DFT results

Chevrel-phase Mo6Se8Tl, r2SCAN structure | r²SCAN + SOC + Boltzmann transport with a constant relaxation time (remark: the same calculation in r2SCAN missed its lab check on Hall coefficients for a constant mean free path; a component's sign depends on the scattering that is assumed) | initial slope dρ_H/dB of the ordinary Hall resistivity for B ∥ a at 295 K (negative if electron-like): 17.7 ×10⁻¹⁰ m³/C | R_H (ordinary, B → 0, B ∥ c, T = 295 K, negative if electron-like): 12.2 ×10⁻¹⁰ m³/C | direction-averaged ordinary low-field Hall coefficient R_H at 295 K (negative for electrons): 15.9 ×10⁻¹⁰ m³/C